According to r²SCAN, NbPt3Al2 (space group P4/mmm) has a states at the Fermi level per eV per atom of its element (Nb 4d) of 1.06, a states at the Fermi level per eV per atom of its element (Pt 5d) of 0.36 and a states at the Fermi level per eV per atom of its element (Al 3p) of 0.18.

At the r²SCAN level, FeHf2 (space group I4/mcm) shows a states at the Fermi level per eV per atom of its element (Hf 5d) of 0.74 and a states at the Fermi level per eV per atom of its element (Fe 3d) of 0.71.